Simulation summary

r2SCAN run on HfPt4Al (P4/mmm) finished: theoretical density = 17.64 g/cc, ΔE vs. competing phases = 52 meV per atom, atomisation energy per atom = 6.54 eV atom⁻¹, total DOS at the Fermi energy = 0.46 per eV per atom
a study of an altermagnet's splitting in HSE06 (with r2SCAN+U's k-mesh correction) run on CuAlO(AsO4) (Pnma) (remark: from a coarse k-mesh) finished: average altermagnetic spin splitting (HSE06) = 0.012 eV
r2SCAN run on cubic potassium hexahydridosilicate, (551) face finished: surface formation energy = 0.24 J/m^2
r2SCAN run on Ge3MoN4 (P-6m2) finished: formation enthalpy = -0.15 eV atom⁻¹
r2SCAN run on Fe9Rh4Pd3 (Pm-3m) finished: theoretical density = 9.53 g/cc, ΔE vs. competing phases = 72 meV per atom, atomisation energy per atom = 4.87 eV atom⁻¹, total DOS at the Fermi energy = 0.94 per eV per atom
r2SCAN+rVV10 run on In2Ge2S3 (P-3m1) finished: theoretical density = 4.58 g/cc, ΔE vs. competing phases = 198 meV per atom, atomisation energy per atom = 3.59 eV atom⁻¹, total DOS at the Fermi energy = 0.20 per eV per atom
r2SCAN+U run on Zn3Mn5O8 (P6_3mc) finished: magnetic moment per atom = 0.00 Bohr magnetons per atom
r2SCAN run on LuTaRu4Sn2 (P4/mmm) finished: bulk elastic modulus = 203 GPa